{"compound": "wurtzite ZnS(11-20) surface", "system": "7.7 Å film", "expt.": "ZnS (phase not stated): electron affinity 3.82 eV (300 K)", "method": "revPBE", "electron affinity [eV]": 3.41}